According to PBEsol on rescaled r2SCAN geometries, an unsupported 0.72-nm-thick nanosheet with (100) faces, made of Cu (#225) (4 atomic planes, ordered array of 7.8 F adatoms per nm² on the upper surface, at 300 K, current flow in the [011] direction) (remark: not checked against measurements) has a conductance per unit width in the ballistic limit of 5.82 G₀/nm, a Sharvin conductance per unit area of 0.633 ×10¹⁵ S/m², a conductance per unit cross section relative to bulk in the ballistic limit of 0.535, a σ/σ_bulk in the constant relaxation time approximation with τ = τ_bulk of 0.368 and a ballistic conductance ratio G/G_clean (same crystallographic direction) of 0.513.

According to RPBE on rescaled r2SCAN geometries, a free-standing 0.21 nm thick (001) film of TiSi2 (Fddd) (with a the shortest axis and c the longest, 1 atomic layer, 300 K, current along [100]) (remark: not checked against measurements) has a ballistic conductance per width G/W at -0.2 eV relative to the Fermi level of 4.33 G₀/nm, a ballistic conductance per width G/W at -0.1 eV relative to the Fermi level of 3.94 G₀/nm, a ballistic conductance per width G/W at +0.1 eV relative to the Fermi level of 3.90 G₀/nm and a ballistic conductance per width G/W at +0.2 eV relative to the Fermi level of 4.12 G₀/nm.

According to PBEsol + non-self-consistent spin-orbit coupling on rescaled r2SCAN geometries, a free-standing 1.78 nm thick (111) film of Ir (Fm-3m) (8 atomic layers, with 7.8 O atoms/nm² adsorbed in an ordered layer on the top face, 300 K, current along [1-21]) (remark: not checked against measurements) has a ballistic conductance per width G/W at -0.2 eV relative to the Fermi level of 32.0 G₀/nm, a ballistic conductance per width G/W at -0.1 eV relative to the Fermi level of 31.3 G₀/nm, a ballistic conductance per width G/W at +0.1 eV relative to the Fermi level of 30.5 G₀/nm and a ballistic conductance per width G/W at +0.2 eV relative to the Fermi level of 30.7 G₀/nm.

According to PBEsol on rescaled r2SCAN geometries, an unsupported 0.94-nm-thick nanosheet with (110) faces, made of Nb (#229) (thickness 4 ML, temperature 300 K, current direction [1-1-1]) (remark: not checked against measurements) has a conductance per unit width in the ballistic limit of 16.3 G₀/nm, a Sharvin conductance per unit area of 1.36 ×10¹⁵ S/m², a conductance per unit cross section relative to bulk in the ballistic limit of 0.711 and a σ/σ_bulk in the constant relaxation time approximation with τ = τ_bulk of 0.599.

At the PBEsol + non-self-consistent spin-orbit coupling on rescaled r2SCAN geometries level, an unsupported 0.74-nm-thick nanosheet with (100) faces, made of RhAl (#221) (5 atomic planes, both outermost planes Al, [010] transport at 300 K) (remark: not checked against measurements; functionals differ widely on its moments; run without spin, though it may be magnetic) shows a conductance per unit width in the ballistic limit of 8.26 G₀/nm, a Sharvin conductance per unit area of 0.862 ×10¹⁵ S/m², a conductance per unit cross section relative to bulk in the ballistic limit of 1.80 and a σ/σ_bulk in the constant relaxation time approximation with τ = τ_bulk of 0.917.

At the RPBE on rescaled r2SCAN geometries level, a free-standing 1.84 nm thick (110) film of CuAl2 (I4/mcm) (17 atomic layers, both faces Al-terminated and cut 1.35 Å above the next Al layer, with 4.9 O atoms/nm² adsorbed in an ordered layer on the top face, 300 K, current along [001]) (remark: not checked against measurements) shows a ballistic conductance per width G/W at -0.2 eV relative to the Fermi level of 15.6 G₀/nm, a ballistic conductance per width G/W at -0.1 eV relative to the Fermi level of 14.6 G₀/nm, a ballistic conductance per width G/W at +0.1 eV relative to the Fermi level of 15.3 G₀/nm and a ballistic conductance per width G/W at +0.2 eV relative to the Fermi level of 15.3 G₀/nm.

According to r2SCAN meta-GGA, an unsupported 0.45-nm-thick nanosheet with (110) faces, made of Mo (#229) (thickness 2 ML, temperature 300 K, current direction [001]) (remark: not checked against measurements) has a ballistic conductance per width G/W at -0.2 eV relative to the Fermi level of 10.9 G₀/nm, a ballistic conductance per width G/W at -0.1 eV relative to the Fermi level of 11.0 G₀/nm, a ballistic conductance per width G/W at +0.1 eV relative to the Fermi level of 10.8 G₀/nm and a ballistic conductance per width G/W at +0.2 eV relative to the Fermi level of 11.1 G₀/nm.

At the PBEsol on rescaled r2SCAN geometries level, an unsupported 2.87-nm-thick nanosheet with (100) faces, made of NiSi2 (#225) (21 atomic planes, both outermost planes Si, [001] transport at 300 K) (remark: not checked against measurements) shows a ballistic conductance per width G/W at -0.2 eV relative to the Fermi level of 18.4 G₀/nm, a ballistic conductance per width G/W at -0.1 eV relative to the Fermi level of 19.3 G₀/nm, a ballistic conductance per width G/W at +0.1 eV relative to the Fermi level of 23.1 G₀/nm and a ballistic conductance per width G/W at +0.2 eV relative to the Fermi level of 22.7 G₀/nm.

At the PBEsol + non-self-consistent spin-orbit coupling on rescaled r2SCAN geometries level, a free-standing 1.19 nm thick (111) film of W (Im-3m) (13 atomic layers, 300 K, current along [1-21]) (remark: not checked against measurements) shows a conductance per unit width in the ballistic limit of 6.99 G₀/nm, a Sharvin conductance per unit area of 0.457 ×10¹⁵ S/m², a conductance per unit cross section relative to bulk in the ballistic limit of 0.533 and a σ/σ_bulk in the constant relaxation time approximation with τ = τ_bulk of 0.211.

According to RPBE on rescaled r2SCAN geometries, an unsupported 1.84-nm-thick nanosheet with (111) faces, made of Al (#225) (thickness 8 ML, temperature 300 K, current direction [10-1]) (remark: not checked against measurements) has a conductance per unit width in the ballistic limit of 29.5 G₀/nm, a Sharvin conductance per unit area of 1.22 ×10¹⁵ S/m², a conductance per unit cross section relative to bulk in the ballistic limit of 0.844 and a σ/σ_bulk in the constant relaxation time approximation with τ = τ_bulk of 0.694.

According to r2SCAN meta-GGA, an unsupported 0.84-nm-thick nanosheet with (10-10) faces, made of MoP (#187) (6-atomic-layer slab with inequivalent surfaces, ordered F overlayer adsorbed on the P-terminated top at a coverage of 9.7 atoms nm⁻², current in the [1-210] direction at 300 K) (remark: not checked against measurements) has a ballistic conductance per width G/W at -0.2 eV relative to the Fermi level of 6.39 G₀/nm, a ballistic conductance per width G/W at -0.1 eV relative to the Fermi level of 6.60 G₀/nm, a ballistic conductance per width G/W at +0.1 eV relative to the Fermi level of 7.65 G₀/nm and a ballistic conductance per width G/W at +0.2 eV relative to the Fermi level of 6.78 G₀/nm.

According to PBEsol on rescaled r2SCAN geometries, a free-standing 0.91 nm thick (010) film of TiSi (Pnma) (5 atomic layers, 300 K, current along [001]) (remark: not checked against measurements; very sensitive to the Fermi level) has a conductance per unit width in the ballistic limit of 2.10 G₀/nm, a Sharvin conductance per unit area of 0.180 ×10¹⁵ S/m², a conductance per unit cross section relative to bulk in the ballistic limit of 0.734 and a σ/σ_bulk in the constant relaxation time approximation with τ = τ_bulk of 0.385.

At the r2SCAN meta-GGA level, an unsupported 1.07-nm-thick nanosheet with (111) faces, made of NiAl (#221) (13 atomic layers thick, Al-terminated top and bottom, top side covered with 7.1 ordered O adatoms per nm², current in the [10-1] direction at 300 K) (remark: not checked against measurements) shows a conductance per unit width in the ballistic limit of 7.40 G₀/nm, a Sharvin conductance per unit area of 0.534 ×10¹⁵ S/m², a conductance per unit cross section relative to bulk in the ballistic limit of 0.520, a σ/σ_bulk in the constant relaxation time approximation with τ = τ_bulk of 0.477 and a ballistic conductance ratio G/G_clean (same crystallographic direction) of 0.785.

At the PBEsol + non-self-consistent spin-orbit coupling on rescaled r2SCAN geometries level, an unsupported 1.09-nm-thick nanosheet with (111) faces, made of RuSi (#221) (13 atomic planes, both outermost planes Si, [1-21] transport at 300 K) (remark: not checked against measurements) shows a ballistic conductance per width G/W at -0.2 eV relative to the Fermi level of 8.40 G₀/nm, a ballistic conductance per width G/W at -0.1 eV relative to the Fermi level of 7.52 G₀/nm, a ballistic conductance per width G/W at +0.1 eV relative to the Fermi level of 6.26 G₀/nm and a ballistic conductance per width G/W at +0.2 eV relative to the Fermi level of 6.11 G₀/nm.

At the PBEsol on rescaled r2SCAN geometries level, an unsupported 0.65-nm-thick nanosheet with (112) faces, made of TaP (#109) (6-atomic-layer slab, asymmetrically terminated, topmost layer Ta, 300 K, J ∥ [1-10]) (remark: not checked against measurements; functionals differ widely on its moments) shows a ballistic conductance per width G/W at -0.2 eV relative to the Fermi level of 3.24 G₀/nm, a ballistic conductance per width G/W at -0.1 eV relative to the Fermi level of 3.94 G₀/nm, a ballistic conductance per width G/W at +0.1 eV relative to the Fermi level of 3.64 G₀/nm and a ballistic conductance per width G/W at +0.2 eV relative to the Fermi level of 3.71 G₀/nm.

According to RPBE on rescaled r2SCAN geometries, a free-standing 0.84 nm thick (001) film of NiSi (Pnma) (12 atomic layers, both faces Si-terminated and cut 0.59 Å above the next Ni layer, with 5.9 F atoms/nm² adsorbed in an ordered layer on the top face, 300 K, current along [100]) (remark: not checked against measurements) has a ballistic conductance per width G/W at -0.2 eV relative to the Fermi level of 4.22 G₀/nm, a ballistic conductance per width G/W at -0.1 eV relative to the Fermi level of 4.78 G₀/nm, a ballistic conductance per width G/W at +0.1 eV relative to the Fermi level of 3.70 G₀/nm and a ballistic conductance per width G/W at +0.2 eV relative to the Fermi level of 4.11 G₀/nm.

At the PBEsol on rescaled r2SCAN geometries level, an unsupported 0.64-nm-thick nanosheet with (110) faces, made of IrAl (#221) (3 atomic planes, ordered array of 7.9 F adatoms per nm² on the upper surface, at 300 K, current flow in the [001] direction) (remark: not checked against measurements) shows a conductance per unit width in the ballistic limit of 7.05 G₀/nm, a Sharvin conductance per unit area of 0.861 ×10¹⁵ S/m², a conductance per unit cross section relative to bulk in the ballistic limit of 2.51, a σ/σ_bulk in the constant relaxation time approximation with τ = τ_bulk of 2.09 and a ballistic conductance ratio G/G_clean (same crystallographic direction) of 0.797.

According to RPBE on rescaled r2SCAN geometries, an unsupported 1.22-nm-thick nanosheet with (11-20) faces, made of Ru (#194) (thickness 9 ML, temperature 300 K, current direction [0001]) (remark: not checked against measurements; functionals differ widely on its moments) has a conductance per unit width in the ballistic limit of 16.4 G₀/nm, a Sharvin conductance per unit area of 1.03 ×10¹⁵ S/m², a conductance per unit cross section relative to bulk in the ballistic limit of 0.626, a σ/σ_bulk in the constant relaxation time approximation with τ = τ_bulk of 0.349 and a majority-spin fraction of the ballistic conductance of 53 %.

According to r2SCAN meta-GGA, a free-standing 1.88 nm thick (110) film of Al3Sc (Pm-3m) (13 atomic layers, both faces Al-terminated, 300 K, current along [001]) (remark: not checked against measurements) has a ballistic conductance per width G/W at -0.2 eV relative to the Fermi level of 13.0 G₀/nm, a ballistic conductance per width G/W at -0.1 eV relative to the Fermi level of 13.6 G₀/nm, a ballistic conductance per width G/W at +0.1 eV relative to the Fermi level of 11.1 G₀/nm and a ballistic conductance per width G/W at +0.2 eV relative to the Fermi level of 10.9 G₀/nm.

According to PBEsol on rescaled r2SCAN geometries, an unsupported 0.78-nm-thick nanosheet with (001) faces, made of MoSi2 (#139) (6 atomic planes, both sides ending in Si 1.29 Å above the adjacent Mo plane as cut, ordered H overlayer adsorbed on the upper side at 9.7 atoms nm⁻², current in the [110] direction at 300 K) (remark: not checked against measurements) has a conductance per unit width in the ballistic limit of 7.17 G₀/nm, a Sharvin conductance per unit area of 0.712 ×10¹⁵ S/m², a conductance per unit cross section relative to bulk in the ballistic limit of 5.85 and a σ/σ_bulk in the constant relaxation time approximation with τ = τ_bulk of 3.67.

According to PBEsol + non-self-consistent spin-orbit coupling on rescaled r2SCAN geometries, an unsupported 0.99-nm-thick nanosheet with (0001) faces, made of WC (#187) (7 atomic planes, both outermost planes W, [1-100] transport at 300 K) (remark: not checked against measurements) has a conductance per unit width in the ballistic limit of 6.77 G₀/nm, a Sharvin conductance per unit area of 0.530 ×10¹⁵ S/m², a conductance per unit cross section relative to bulk in the ballistic limit of 1.78 and a σ/σ_bulk in the constant relaxation time approximation with τ = τ_bulk of 1.79.

At the PBEsol on rescaled r2SCAN geometries level, an unsupported 3.07-nm-thick nanosheet with (111) faces, made of CoSi2 (#225) (30 atomic planes, both sides ending in Si 0.77 Å above the adjacent Co plane as cut, ordered F overlayer adsorbed on the upper side at 8.2 atoms nm⁻², current in the [1-21] direction at 300 K) (remark: not checked against measurements) shows a conductance per unit width in the ballistic limit of 27.7 G₀/nm, a Sharvin conductance per unit area of 0.701 ×10¹⁵ S/m², a conductance per unit cross section relative to bulk in the ballistic limit of 0.855, a σ/σ_bulk in the constant relaxation time approximation with τ = τ_bulk of 0.701 and a ballistic conductance ratio G/G_clean (same crystallographic direction) of 0.919.

At the PBEsol + non-self-consistent spin-orbit coupling on rescaled r2SCAN geometries level, an unsupported 1.1-nm-thick nanosheet with (100) faces, made of CoSi (#198) (20-atomic-layer slab, Co/Si termination on both sides, each cleaved 0.87 Å above the next Co/Si layer, in-plane current along the more conductive <100> direction at 300 K) (remark: not checked against measurements; functionals differ widely on its moments) shows a ballistic conductance per width G/W at -0.2 eV relative to the Fermi level of 4.16 G₀/nm, a ballistic conductance per width G/W at -0.1 eV relative to the Fermi level of 3.14 G₀/nm, a ballistic conductance per width G/W at +0.1 eV relative to the Fermi level of 4.34 G₀/nm and a ballistic conductance per width G/W at +0.2 eV relative to the Fermi level of 3.86 G₀/nm.

According to r2SCAN meta-GGA, an unsupported 0.67-nm-thick nanosheet with (110) faces, made of Rh (#225) (5 atomic planes, ordered array of 9.8 O adatoms per nm² on the upper surface, at 300 K, current flow in the [001] direction) (remark: not checked against measurements; magnetic here, unlike the bulk, perhaps spuriously; functionals differ widely on its moments) has a ballistic conductance per width G/W at -0.2 eV relative to the Fermi level of 7.52 G₀/nm, a ballistic conductance per width G/W at -0.1 eV relative to the Fermi level of 7.49 G₀/nm, a ballistic conductance per width G/W at +0.1 eV relative to the Fermi level of 8.45 G₀/nm and a ballistic conductance per width G/W at +0.2 eV relative to the Fermi level of 8.90 G₀/nm.